First-principles data

Task: estimate the DD-PBE0 on HSE06 geometries result for Ga on Si's site next to In on Si's site in diamond cubic Si (Fd-3m) (charge -1, spin 1/2, about C3v symmetry, nucleus: In with 3 Si at 2.52 Å and 1 Ga at 2.68 Å, part of the defect, 2.68 Å from the atom with the most spin).
Answer: net spin on the atom (in its Voronoi cell) 0.213 electrons

Task: estimate the HSE06 hybrid DFT result for interstitial hafnium in baddeleyite-type hafnium dioxide (charge -1, spin 1/2, about C1 symmetry, nucleus: Hf with 7 O at 2.03 to 2.27 Å, 5.09 Å from the atom with the most spin).
Answer: net spin on the atom (in its Voronoi cell) 0.009 electrons and net d spin on the atom (in its PAW sphere) 0.008 electrons

Task: estimate the PBEsol on HSE06 geometries result for a complex of an interstitial hydrogen atom and an interstitial hydrogen atom in alpha-quartz silicon dioxide (#154) (charge -1, spin 1/2, about C2 symmetry, nucleus: Si with 2 H at 1.63 Å and 4 O at 1.68 to 1.73 Å, 1.63 Å from the atom with the most spin) (remark: this charge is never the stable one).
Answer: net spin on the atom (in its Voronoi cell) 0.053 electrons

Q: What does r2SCAN on HSE06 geometries give for a complex of a carbon-site vacancy and arsenic at the silicon position in 4H-silicon carbide (4H polytype, charge 0, spin 1/2, on the hexagonal site of Si and the quasi-cubic site of C, about Cs symmetry, nucleus: Si with 3 C at 1.87 to 1.98 Å, 3.04 Å from the atom with the most spin, mean of 2 alike)?
A: The net spin on the atom (in its Voronoi cell) is 0.073 electrons.

Task: estimate the DD-PBE0 on HSE06 geometries result for phosphorus at the nitrogen position in beta-silicon nitride (#176) (charge -1, spin 1/2, on the N site with 3 Si at a mean 1.74 Å, about C1 symmetry, nucleus: Si with 4 N at 1.73 to 1.75 Å, 3.16 Å from the atom with the most spin) (remark: this charge is never the stable one).
Answer: net spin on the atom (in its Voronoi cell) 0.021 electrons

Task: estimate the r2SCAN on HSE06 geometries result for interstitial silicon in zinc-blende SiGe (an ordered alloy, charge +1, spin 1/2, about C1 symmetry, nucleus: Si with 1 Si at 2.34 Å and 3 Ge at 2.40 to 2.41 Å, 3.39 Å from the atom with the most spin) (remark: this charge is never the stable one; sensitive to the k-mesh).
Answer: net spin on the atom (in its Voronoi cell) 0.024 electrons

Q: What does r2SCAN on HSE06 geometries give for a vacancy of O next to a vacancy of Si in HfSiO4 (I41/amd) (charge -3, spin 1/2, about Cs symmetry, nucleus: Si with 4 O at 1.63 Å, 2.93 Å from the atom with the most spin)?
A: The net spin on the atom (in its Voronoi cell) is 0.009 electrons.